{"formula": "antipolar o-ZrO2 (001) film (Pbca, freestanding, 6 cation layers thick)", "case": "indexed on a 10.1 × 5.3 × 5.1 Å cell, bare, doped with 1 Al for Zr and 1 interstitial H per 53 Å² cell, dopants in the middle layers", "xc": "one-shot HSE06 on r²SCAN+rVV10 orbitals and geometries", "remark": "not checked against measurements; includes a lasting rearrangement of the host; includes a rearrangement of a face", "solution energy (taking up corundum and H2O and giving off monoclinic ZrO2) [eV per Al]": 0.860}
{"formula": "antipolar o-HfO2 (001) film (Pbca, freestanding, 6 cation layers thick)", "case": "indexed on a 10.0 × 5.2 × 5.0 Å cell, bare, doped with 2 Al for Hf and 1 O vacancy per 52 Å² cell, dopants in the second cation layer", "xc": "one-shot HSE06 on r²SCAN+rVV10 orbitals and geometries", "remark": "not checked against measurements; includes a move of the O vacancy to the surface", "solution energy (taking up corundum and giving off monoclinic HfO2) [eV per Al]": 0.269}
{"formula": "self-supporting (101)-cut sheet of tetragonal anatase (I41/amd) TiO2 made up of 6 layers of cations", "case": "2×1 cell, bare, doped with 2 Al for Ti and 1 O vacancy per 39 Å² cell, dopants in the outermost cation layer", "xc": "LDA on r²SCAN+rVV10 geometries", "remark": "not checked against measurements", "solution energy (taking up corundum and giving off rutile TiO2) [eV per Al]": 0.839, "change on doping in the vacuum-level step (face near the dopants minus far face) [eV]": -0.49}